First-principles data

crystal	symmetry	system	functional	result
Co2Pt5Zr	I4/mmm	spins antiparallel between neighbouring (110) planes	DFT (PBEsol)	calculated band gap 0.00 eV
AgGa2Sc2	P4/mbm	-	DFT (PBEsol)	formation energy -0.57 eV/atom
Ba4Bi2CdN2Sr	Cmmm	-	DFT (r2SCAN)	shear modulus (Hill average) 30.53 GPa; Young's modulus (Hill average) 74.02 GPa; Poisson's ratio (Hill average) 0.212; longitudinal speed of sound in a polycrystal 3.609 km/s; transverse speed of sound in a polycrystal 2.182 km/s
CsH5KP	Cm	-	hybrid DFT (HSE06)	calculated smallest direct gap 3.502 eV; hole mass (harmonic mean over directions) 1.905 m_e